Calculations on CrTi2N (P-3m1, no. 164) with r²SCAN yield an electronic DOS in a window of about ±0.4 eV centered on the Fermi energy of 0.598 states/eV per atom, a G_VRH of 97.53 GPa, an E_Hill of 235.1 GPa, a second-order elastic constant C11 of 306.1 GPa, a second-order elastic constant C12 of 88.52 GPa and a second-order elastic constant C13 of 36.12 GPa.

Calculations on HgCdO2 (I-42d, no. 122) with MACE-MPA-0 (machine-learned potential) (remark: without LO-TO splitting) yield a highest phonon wavenumber at q = 0 (without LO–TO splitting) of 423 cm⁻¹.

Calculations on GeSi5 (I-4m2, no. 119) (uniaxially strained by -1.6% along [001]) with r²SCAN yield a mean atomic volume of 20.3 Å3/atom.

With HSE12s, we obtain for In2Al2N3As (Pm) an electronic DOS in a window of about ±0.4 eV centered on the Fermi energy of 0.086 states/eV per atom.

With HSE, we obtain for Ga2Pt2LuSr (P-3m1, no. 164) a minimum optical phonon frequency ω_min at the Γ point (imaginary modes negative) of 67.66 cm⁻¹.

Calculations on AlCd2Ca3 (P4/mmm, no. 123) with SCAN (remark: doubtful: it includes the strain energy of another functional's geometry) yield a ΔHf of -0.35 eV per atom.

Calculations on Al2Y (I4/mmm) (on the lattice of Mg2Y) with HSE yield a calculated band-gap energy of 0.00 eV. When unstrained Al2Y (Fd-3m) is measured, the band gap is 0 eV (a metal, no gap).

With HSE06+D3(BJ), we obtain for GaIn3Te2SeS (Cm, no. 8) ([001]–[010] shear strain: +6.75%) a minimum optical phonon frequency ω_min at the Γ point (imaginary modes negative) of 39.78 cm⁻¹.

Calculations on HfCo2Si2 (I4/mmm, no. 139) (under biaxial strain of -2% in the (110) plane) with GGA-PBEsol yield a calculated band-gap energy of 0.00 eV.

With GGA-PBEsol, we obtain for RuMoTaHf (P4mm, no. 99) (remark: without LO-TO splitting) a highest phonon wavenumber at q = 0 (without LO–TO splitting) of 232 cm⁻¹.

With r²SCAN, we obtain for GaInP2 (P-4m2, no. 115) (superlattice with 4/4 periodicity) an average κL at room temperature of 29.36 W/(m K), a κ_lat ⊥ c at room temperature of 33.41 W/(m K), a c-axis lattice thermal conductivity at room temperature of 21.25 W/(m K) and an isotopically pure lattice thermal conductivity κ_pure at room temperature, averaged over x, y and z of 30.04 W/(m K).

With WC, we obtain for InZnScY (F-43m, no. 216) (constrained to the YScAgIn lattice) a calculated band-gap energy of 0.00 eV.